DFT results

Compound; Space group; Case; Method; Electronic density of states near the Fermi level (within about 0.4 eV) [states/eV per atom]
BaCuBi; P-6m2; -; r²SCAN+SOC; 0.292
Cs4PtO4; I4/m; F substituting for O, 1 in 16; HSE06 hybrid DFT; 0.271
Sn6Te5; C2/m, #12; -; DFT (PBEsol); 0.389
Sn5Ge7; P2; neutral Ge vacancy (site 1 of 4), 24-atom cell; vdW-DF-C09; 0.272